Calculated properties

crystal	symmetry	case	method	isotropic HFCC for ¹³C [MHz]	¹³C anisotropic hyperfine parameter b (A∥ = a + 2b) [MHz]	Voronoi spin population of the atom [electrons]
4H-SiC	P63mc	Si on C's site next to a vacancy of C, 4H polytype, charge +1, spin 1/2, on the quasi-cubic site of C and the quasi-cubic site of C, about C1 symmetry, nucleus: C with 4 Si at 1.86 to 1.91 Å, 4.96 Å from the atom with the most spin	DD-PBE0 on HSE06 geometries	27.0	4.34	0.043
carbon	Fd-3m	substitutional F dopant (F_C), charge -1, spin 1, about C3v symmetry, nucleus: C with 4 C at 1.53 to 1.55 Å, 2.34 Å from the atom with the most spin, mean of 6 alike	PBEsol on HSE06 geometries	13.8	1.44	0.025